Calculated properties

Formula, Case, Method, Remark, +2/+1 CTL referenced to the VBM of amorphous InGaZn4O7 [eV]
indium interstitial near the heterointerface of an amorphous Al2O3 film on amorphous InGaZn4O7, "4.6 Å into the amorphous Al2O3 from interface 1, bonded to 5 O at charge +3, bonded to 1 Al + 3 O at charge +1", r²SCAN, one site in one model; one charge is only metastable; not converged with the cell's size; the same calculation in HSE06 missed its lab check, 1.33